Within r²SCAN, a Ga atom (bonded to 4 O; 3.66 Å from the defect) at an O vacancy holding one H (charge +1; as H on metal; the missing O was bonded to 3 Ga; nearest metals Ga at 1.9 Å, Ga at 2.2 Å, Ga at 2.3 Å, Ga at 3.3 Å and Ga at 3.7 Å) in amorphous Ga2O3 (remark: such values missed their lab check; a learned potential made the glass; the sign means little, as η is near 1) is found to have a quadrupole coupling C_Q of ⁷¹Ga of 16.9 MHz and a field-gradient asymmetry η of 0.95.
Within LAK + defect scattering theory, off-center F on Co's site in CoSi [P213] (remark: not checked against measurements; only the initial slope, as a whole at.% may add far less; may not be converged with the cell's size) is found to have a residual resistivity in the dilute limit of 995 μΩ cm per at.%.
Within PW6B95-D3(BJ)//ωB97X-D3(BJ), the exchange reaction Al(C2H5)3(g) + AlH3(g) → AlH(C2H5)2(g) + AlH2(C2H5)(g) (remark: not checked against measurements) is found to have a transition-state enthalpy at 298 K (relative to the separated reactants, singlet path, step 2 of 2) of -73.5 kJ/mol.
a near-interface Si dangling bond with two O and one Si back-bonds at SiO2 on Si(110) (1.4 Å into the amorphous SiO2 from interface 1, total charge 0, reaction: Si• + NH3 → Si-NH2 + H) was studied in r2SCAN+rVV10 (remark: one path at one site in one model; the released atom ends up bonded, not free; an end point may not be fully relaxed; not checked against measurements), where its energy of the initial state relative to the neutral dangling bond alone and NH3 in the gas equals -0.03 eV.